When an O atom (neighbours Ga at 1.88 Å (which has 4 O), Ga at 1.91 Å (3 O), Ga at 1.95 Å (4 O); 2.7 Å from the defect) at an O vacancy holding one H (charge 0; as H on metal; the missing O was bonded to 3 Ga; nearest metals Ga at 1.9 Å, Ga at 2.1 Å, Ga at 2.1 Å, Ga at 3.1 Å and Ga at 3.6 Å) in Ga₂O₃ with an amorphous structure is calculated with HSE06 on r2SCAN geometries (remark: not checked against measurements; a learned potential made the glass; this form is never the stable one in HSE06), the isotropic ¹⁷O hyperfine coupling is -138 MHz, the principal ¹⁷O hyperfine value (smallest in size) is -129 MHz, the principal ¹⁷O hyperfine value (middle in size) is -130 MHz and the principal ¹⁷O hyperfine value (largest in size) is -155 MHz. We ran r2SCAN on an O atom (neighbours Ga at 1.82 Å (which has 4 O), Ga at 1.83 Å (3 O), In at 2.22 Å (6 O); 4.03 Å from the defect) at an O vacancy holding one H (charge 0; as H on metal; the missing O was bonded to 3 In; nearest metals In at 2.0 Å, In at 2.1 Å, Ga at 2.4 Å, In at 2.6 Å and Ga at 3.1 Å) in amorphous phase of In-Ga-Zn-O with 2:3:1 cation stoichiometry (remark: not checked against measurements; a learned potential made the glass; it may ionize in a larger cell; this form is never the stable one in HSE06) and found that its isotropic ¹⁷O hyperfine coupling is -48.1 MHz, its principal ¹⁷O hyperfine value (smallest in size) is -35.5 MHz, its principal ¹⁷O hyperfine value (middle in size) is -35.9 MHz and its principal ¹⁷O hyperfine value (largest in size) is -72.9 MHz. We ran r2SCAN on an O atom (neighbours Ga at 1.81 Å (which has 4 O), In at 2.17 Å (5 O), In at 2.21 Å (6 O); 3.6 Å from the defect) at an O vacancy with one H 4.1 Å away (charge 0; as H on metal; the missing O was bonded to 2 In, 1 Ga and 1 Zn; the metals nearest to the vacant site are In at 1.9 Å, In at 2.1 Å, Zn at 2.2 Å, Ga at 3.3 Å and Ga at 3.4 Å) in InGaZnO₄ with an amorphous structure (remark: not checked against measurements; a learned potential made the glass; it may ionize in a larger cell; this form is never the stable one in HSE06) and found that its isotropic ¹⁷O hyperfine coupling is -61.2 MHz, its principal ¹⁷O hyperfine value (smallest in size) is -50.4 MHz, its principal ¹⁷O hyperfine value (middle in size) is -50.6 MHz and its principal ¹⁷O hyperfine value (largest in size) is -82.7 MHz.